Calculated properties

We ran HSE06 on uranium(V) oxide (U$_2$O$_5$) (space group C2/c, monoclinic) and found that its calculated minimum direct energy gap is 3.15 eV.